DFT results

NbPtBe (P$\bar{6}$2m) | r²SCAN | atomic volume 13.7 Å^3/atom
Rb$_3$AuS (P6$_3$/mmc) | r²SCAN+rVV10 | atomic volume 35.5 Å^3/atom
NaTlO (P6$_3$mc) | r²SCAN | atomic volume 20.2 Å^3/atom
Sr2HgPb (Fm-3m) | r²SCAN+rVV10 | atomic volume 32.5 Å^3/atom